Computed values

| compound | system | theory | remark | log10 of the uptake rate ratio of W(110) to SiO2 at 150 °C | log10 of the uptake rate ratio of W(110) to SiO2 at 250 °C |
|---|---|---|---|---|---|
| clean tungsten (110) versus OH-terminated amorphous SiO2 (4.1 OH/nm²) | initial uptake of tetrakis(ethylmethylamido)hafnium after the inhibitor acetic acid (100 Pa; a layer with a one-molecule gap in each cell wherever it stays), precursor at 10 Pa | transition-state theory on r2SCAN+rVV10 (no better than guessing on published processes) | this method missed its lab check on sticking probabilities; first steps on ideal surfaces, not a film's selectivity; one patch of a glass that a learned potential made; the slab has a lower form; this approach missed its lab check on selectivity; uptake on SiO2 is rough; uptake on W(110) is rough | -21.8 | -17.5 |